triclinic KTiI3 (#1) | r2SCAN+U+rVV10 | electron mass (along a) 18 m_e
hexagonal EuSnSi3O9 (#188) | r2SCAN meta-GGA | electron mass (in the ab plane) 0.69 m_e | electron mass (along c) 0.59 m_e
triclinic C8H11NO2S (#2) | r2SCAN+rVV10 | electron mass (at 3° from a) 1.4 m_e | electron mass (at 17° from the normal to the ac plane) 14 m_e
orthorhombic Al2AmCmO6 (#44) | r2SCAN meta-GGA | electron mass (along b) 2.1 m_e | electron mass (along c) 5.3 m_e | electron mass (along a) 5.7 m_e
orthorhombic Cs2SeOF4 (#63) | r2SCAN meta-GGA | electron mass (along a) 1.3 m_e | electron mass (along c) 2.6 m_e | electron mass (along b) 7.8 m_e
monoclinic ZrSn2F8 (#12) | r2SCAN+rVV10 | electron mass (at 29° from [101]) 5.6 m_e | electron mass (along b) 6.2 m_e | electron mass (at 22° from [10−1]) 9.8 m_e
Zn2FeV3O8 (R-3m) | r2SCAN+U | electron mass (in the ab plane) 7.0 m_e | electron mass (along c) 5.6 m_e
monoclinic CoAsO4 (#12) | r2SCAN+U+rVV10 | electron mass (at 3° from c) 0.71 m_e | electron mass (along b) 1.3 m_e | electron mass (at 3° from the normal to the bc plane) 5.4 m_e
monoclinic MgPbAt4 (#12) | r2SCAN+rVV10 | electron mass (at 2° from c) 0.21 m_e | electron mass (along b) 0.23 m_e | electron mass (at 2° from the normal to the bc plane) 3.2 m_e
rhombohedral SrPo(BO3)2 (#148) | r2SCAN meta-GGA | electron mass (in the ab plane) 0.89 m_e | electron mass (along c) 2.0 m_e
triclinic (C4N2S6F4)(AsF6)2 (#2) | r2SCAN+rVV10 | electron mass (at 24° from [011]) 1.7 m_e | electron mass (at 9° from [01−1]) 5.8 m_e
Ba3FeGe5O14 (C2) | r2SCAN+U | electron mass (at 5° from a) 0.41 m_e | electron mass (along b) 0.42 m_e | electron mass (at 5° from the normal to the ab plane) 0.43 m_e
monoclinic Tl4BiCl7 (#12) | r2SCAN+rVV10 | electron mass (along b) 0.10 m_e
TiV2O6 (C2/m) | r2SCAN+U | electron mass (along a) 2.8 m_e | electron mass (along b) 3.9 m_e | electron mass (normal to the ab plane) 25 m_e
orthorhombic RbCuMgSe2 (#67) | r2SCAN+rVV10 | electron mass (along c) 0.40 m_e | electron mass (along a) 0.43 m_e | electron mass (along b) 0.43 m_e
trigonal MgHgS2 (#156) | r2SCAN meta-GGA | electron mass (in the ab plane) 0.18 m_e | electron mass (along c) 0.13 m_e